a collision-limit estimate on ωB97M-V//PBE0-D3(BJ) predicts that the gas-phase reaction WF5(OEt) → WF5 + OEt (remark: not checked against measurements; unsure, as CCSD(T) disagrees) has a log10 of an upper bound on the high-pressure rate constant in s⁻¹ (200 °C) of -19.6, a log10 of an upper bound on the high-pressure rate constant in s⁻¹ (300 °C) of -12.6 and a log10 of an upper bound on the high-pressure rate constant in s⁻¹ (400 °C) of -7.7.
a collision-limit estimate on PBE0-D3(BJ) gives the gas-phase reaction Ta(NtBu)Cl3 → Ta(NtBu)Cl2 + Cl (remark: not checked against measurements) a log10 of an upper bound on the high-pressure rate constant in s⁻¹ (200 °C) of -34.1, a log10 of an upper bound on the high-pressure rate constant in s⁻¹ (300 °C) of -25.0 and a log10 of an upper bound on the high-pressure rate constant in s⁻¹ (400 °C) of -18.6.
a collision-limit estimate on CCSD(T)//PBE0-D3(BJ) gives the gas-phase reaction GeF2(OH)2 → GeF2(OH) + OH (remark: not checked against measurements) a log10 of an upper bound on the high-pressure rate constant in s⁻¹ (200 °C) of -30.8, a log10 of an upper bound on the high-pressure rate constant in s⁻¹ (300 °C) of -22.2 and a log10 of an upper bound on the high-pressure rate constant in s⁻¹ (400 °C) of -16.2.
a collision-limit estimate on ωB97M-V//PBE0-D3(BJ) gives the gas-phase reaction TiF(OH)3 → TiF(OH)2 + OH (remark: not checked against measurements) a log10 of an upper bound on the high-pressure rate constant in s⁻¹ (200 °C) of -28.7, a log10 of an upper bound on the high-pressure rate constant in s⁻¹ (300 °C) of -20.5 and a log10 of an upper bound on the high-pressure rate constant in s⁻¹ (400 °C) of -14.8.
a collision-limit estimate on r²SCAN-D4//PBE0-D3(BJ) gives the gas-phase reaction ZnCl2(NMe3) → ZnCl2 + NMe3 (remark: not checked against measurements) a log10 of an upper bound on the high-pressure rate constant in s⁻¹ (200 °C) of 5.6, a log10 of an upper bound on the high-pressure rate constant in s⁻¹ (300 °C) of 7.5 and a log10 of an upper bound on the high-pressure rate constant in s⁻¹ (400 °C) of 8.9.
a collision-limit estimate on ωB97M(2)//PBE0-D3(BJ) predicts that the gas-phase reaction Ir(Me-amd)(chd) → Ir(Me-amd) + chd (Me-amd: N,N'-dimethylacetamidinato, chd: 1,3-cyclohexadiene) (remark: not checked against measurements) has a log10 of an upper bound on the high-pressure rate constant in s⁻¹ (200 °C) of -27.9, a log10 of an upper bound on the high-pressure rate constant in s⁻¹ (300 °C) of -19.4 and a log10 of an upper bound on the high-pressure rate constant in s⁻¹ (400 °C) of -13.4.
a collision-limit estimate on PBE0-D3(BJ) gives the gas-phase reaction Sn(triaz)2 → Sn(triaz) + triaz (triaz: 1,3-diisopropyltriazenido) (remark: not checked against measurements) a log10 of an upper bound on the high-pressure rate constant in s⁻¹ (200 °C) of -8.3, a log10 of an upper bound on the high-pressure rate constant in s⁻¹ (300 °C) of -3.0 and a log10 of an upper bound on the high-pressure rate constant in s⁻¹ (400 °C) of 0.7.
a collision-limit estimate on CCSD(T)//PBE0-D3(BJ) predicts that the gas-phase reaction SbI → Sb + I (remark: not checked against measurements) has a log10 of an upper bound on the high-pressure rate constant in s⁻¹ (200 °C) of -6.5, a log10 of an upper bound on the high-pressure rate constant in s⁻¹ (300 °C) of -2.9 and a log10 of an upper bound on the high-pressure rate constant in s⁻¹ (400 °C) of -0.3.
a collision-limit estimate on ωB97M(2)//PBE0-D3(BJ) gives the gas-phase reaction ZnCl(OPh) → ZnCl + OPh (remark: not checked against measurements) a log10 of an upper bound on the high-pressure rate constant in s⁻¹ (200 °C) of -13.9, a log10 of an upper bound on the high-pressure rate constant in s⁻¹ (300 °C) of -8.2 and a log10 of an upper bound on the high-pressure rate constant in s⁻¹ (400 °C) of -4.3.
a collision-limit estimate on ωB97M(2)//PBE0-D3(BJ) gives the gas-phase reaction Zr(OEt)4 → Zr(OEt)3 + OEt (remark: not checked against measurements) a log10 of an upper bound on the high-pressure rate constant in s⁻¹ (200 °C) of -30.6, a log10 of an upper bound on the high-pressure rate constant in s⁻¹ (300 °C) of -21.4 and a log10 of an upper bound on the high-pressure rate constant in s⁻¹ (400 °C) of -15.0.
a collision-limit estimate on PBE0-D3(BJ) gives the gas-phase reaction BH2(OSiMe3) → BH2 + OSiMe3 (remark: not checked against measurements) a log10 of an upper bound on the high-pressure rate constant in s⁻¹ (200 °C) of -49.8, a log10 of an upper bound on the high-pressure rate constant in s⁻¹ (300 °C) of -37.8 and a log10 of an upper bound on the high-pressure rate constant in s⁻¹ (400 °C) of -29.4.
a collision-limit estimate on ωB97M(2)//PBE0-D3(BJ) predicts that the gas-phase reaction Ru(CO)4(OH2) → Ru(CO)3(OH2) + CO (remark: not checked against measurements) has a log10 of an upper bound on the high-pressure rate constant in s⁻¹ (200 °C) of 6.3, a log10 of an upper bound on the high-pressure rate constant in s⁻¹ (300 °C) of 8.3 and a log10 of an upper bound on the high-pressure rate constant in s⁻¹ (400 °C) of 9.7.
a collision-limit estimate on CCSD(T)//PBE0-D3(BJ) gives the gas-phase reaction PBr2 → PBr + Br (remark: not checked against measurements) a log10 of an upper bound on the high-pressure rate constant in s⁻¹ (200 °C) of -12.1, a log10 of an upper bound on the high-pressure rate constant in s⁻¹ (300 °C) of -7.3 and a log10 of an upper bound on the high-pressure rate constant in s⁻¹ (400 °C) of -3.9.
a collision-limit estimate on r²SCAN-D4//PBE0-D3(BJ) gives the gas-phase reaction Ge(OAc)2 → Ge(OAc) + OAc (remark: not checked against measurements) a log10 of an upper bound on the high-pressure rate constant in s⁻¹ (200 °C) of -21.5, a log10 of an upper bound on the high-pressure rate constant in s⁻¹ (300 °C) of -14.3 and a log10 of an upper bound on the high-pressure rate constant in s⁻¹ (400 °C) of -9.2.
a collision-limit estimate on ωB97M(2)//PBE0-D3(BJ) gives the gas-phase reaction Ti(C5Me5)(OEt)3 → Ti(C5Me5)(OEt)2 + OEt (remark: not checked against measurements) a log10 of an upper bound on the high-pressure rate constant in s⁻¹ (200 °C) of -20.6, a log10 of an upper bound on the high-pressure rate constant in s⁻¹ (300 °C) of -13.4 and a log10 of an upper bound on the high-pressure rate constant in s⁻¹ (400 °C) of -8.3.
a collision-limit estimate on r²SCAN-D4//PBE0-D3(BJ) predicts that the gas-phase reaction Ni(hfac)2 → Ni(hfac) + hfac (hfac: hexafluoroacetylacetonato) (remark: not checked against measurements; a ground state's spin is unsure) has a log10 of an upper bound on the high-pressure rate constant in s⁻¹ (200 °C) of -22.6, a log10 of an upper bound on the high-pressure rate constant in s⁻¹ (300 °C) of -15.0 and a log10 of an upper bound on the high-pressure rate constant in s⁻¹ (400 °C) of -9.7.